Simulation summary

| Formula | Space group | Theory | Remark | Total magnetic moment per atom [μB per atom] |
|---|---|---|---|---|
| AuVSe3 | P-3m1 | r2SCAN+rVV10 | the magnetic order is undecided | 0.00 |
| MnRu2O6 | P-31m | hybrid DFT (HSE06) | the magnetic order is undecided | 0.11 |
| Y$_{2}$Mn$_{2}$Te$_{5}$ | #12 | r2SCAN+rVV10 | - | 0.00 |
| RuO(NO3)2 | P-421m | r2SCAN+rVV10 | - | 0.00 |
| NbCo$_{3}$P$_{2}$ | #11 | r2SCAN+rVV10 | the magnetic order is undecided | 0.27 |
| Cu$_{2}$NiIn | #99 | DFT (r2SCAN) | - | 0.00 |
| V$_{3}$In$_{2}$Sn$_{5}$ | #26 | DFT (r2SCAN) | - | 0.00 |
| Ni$_{6}$MoO$_{9}$ | #148 | r2SCAN+U | - | 0.00 |